DFT results

| crystal | symmetry | method | computed band gap [eV] |
|---|---|---|---|
| monoclinic C₁₁H₈Cl₂N₂OZn | C2/c, No. 15 | HSE06 | 4.2 |